compound	space group	case	functional	result	measured
C1 O1 Se1	R3m, #160	+3% biaxial strain in the (10-10) plane	r²SCAN+D3(BJ)	E(ε) − E(0) 2.182 meV atom⁻¹; avg. in-plane stress (+ = tension) 0.444 GPa	-
Hf4Pt3Ag	Pm	-	r²SCAN	density of states within about 0.2 eV of the Fermi energy 0.495 states/eV per atom; Hill-averaged shear modulus G_H 46.21 GPa; modulus of elasticity (Hill average) 127.2 GPa; Voigt-Reuss-Hill Poisson ratio ν_VRH 0.377; polycrystalline longitudinal elastic wave velocity v_l 3.893 km s⁻¹; polycrystalline transverse sound velocity 1.732 km s⁻¹	-
Co3 Cu1 Nb2	R-3m, #166	-1% biaxial strain in the (10-10) plane	DFT-LDA	density of states within about 0.2 eV of the Fermi energy 1.356 states/eV per atom	-
Sr4AsBr5	C2/m	-	GLLB-SC	direction-averaged hole mass m_h (harmonic mean) 0.991 m0	-
AgCu3Bi3	I4mm	-	GGA-PBEsol	density of states within about 0.2 eV of the Fermi energy 0.409 states/eV per atom	-
SrCuF6	R-3m	-	MS-PBEl	net magnetic moment μ 0.12 μB per atom	-
Co1 Pd1 Si2 Zr2	C2/m, #12	-	DFT-LDA	calculated band gap 0.00 eV	-
Cd3 Ga4 Sr2 Zn1	P-4m2, #115	-	GGA-PBEsol	bulk modulus K 52 GPa	-
W2O5	C2/c	-1% biaxial strain in the (001) plane	r²SCAN+SOC	calculated band gap 0.00 eV	-
Al1 Hf1 N1	P4/nmm, #129	-	GGA-PBEsol	c33 139.4 GPa; c44 73.31 GPa; Voigt-Reuss-Hill Poisson ratio ν_VRH 0.230; polycrystalline longitudinal elastic wave velocity v_l 5.351 km s⁻¹; polycrystalline transverse sound velocity 3.170 km s⁻¹; Debye temperature from elastic constants 441.3 K	-
MgCu2SnS4	P-42m	-	GW (G₀W₀@r²SCAN)	calculated band gap 0.97 eV	MgCu2SnS4 (I-42m): band gap = 1.6 eV
LaZr2Pd2	I4/mmm	-	r²SCAN+rVV10	density of states within about 0.2 eV of the Fermi energy 0.734 states/eV per atom	-
Ba1 Cu1 F1 S1	P4/nmm, #129	-	GGA-PBEsol	static dielectric constant 13.8	-
Au5 Ba2 P1 Sb2	P-4m2, #115	-	r²SCAN	enthalpy of formation -0.55 eV atom⁻¹	-
ordered Hf0.5Ti2.5Ge2	P4/m, #83	-	WC	density of states within about 0.2 eV of the Fermi energy 0.848 states/eV per atom	-
O6 Te1 W1	Cmmm, #65	+1.6% biaxial strain in the (100) plane	GGA-PBEsol	E(ε) − E(0) 10.14 meV atom⁻¹; avg. in-plane stress (+ = tension) 6.937 GPa	-